DFT results

crystal & space group & system & method & remark & result & experimental value \\
\hline
sellaite (F$_{2}$Mg) & - & - & DFT-r2SCAN & - & lowest zone-center optical phonon frequency (negative if imaginary) 84.53 cm-1; direction-averaged optical dielectric constant 1.951; zero-frequency electronic refractive index (directional average) 1.397; refractive index difference n$_{e}$ − n$_{o}$ 0.013 & electronic permittivity = 1.91 (rutile), refractive index = 1.39 (at 500 nm, wavelength approximate), size of the birefringence = 0.012 (single crystal, green light, optically positive) \\
MgGa2Se2S2 & C2 & - & DFT-HSE06 & - & V/N 23.8 Å³/atom & - \\
MnSi & P2$_{1}$3, cubic & lattice fixed to that of WSi & PBEsol+DMFT & - & maximum PM-phase persistent d-shell moment 1.931 Bohr magnetons; maximum instantaneous local moment of a d shell 2.652 Bohr magnetons; effective mass enhancement 4.228 & - \\
AgCs$_{2}$CuTe$_{2}$ & P-6m2, hexagonal & - & DFT-HSE06 & - & conduction-band effective mass 0.15 mₑ & - \\
Al2W2O7 & C2/m & - & OFR2 & - & electronic DOS in a window of about ±0.4 eV centered on the Fermi energy 0.258 states/eV per atom & - \\
rutile-type O$_{2}$Zr & - & - & RPA@r2SCAN & - & enthalpy of formation -3.63 eV per atom & O2Zr (phase not stated): formation enthalpy = -1101 kJ/mol (298 K) \\
eriochalcite (Cl$_{2}$CuH$_{4}$O$_{2}$) & - & at a pressure of 5 GPa & r2SCAN+D3(BJ) & doubtful & conduction-band effective mass 1.95 mₑ & - \\
Ga$_{5}$InP$_{2}$Sb$_{4}$ & P3m1, trigonal & at a pressure of 2 GPa & MACE-MPA-0 (machine-learned potential) & - & V/N 26.9 Å³/atom & - \\